Calculated properties

PBEsol run on Ba2 O9 Ta5 in P4/mmm, No. 123, neutral vacant barium site, 32 atoms per supercell finished: DOS near E_F (about ±0.4 eV) = 0.208 states/eV per atom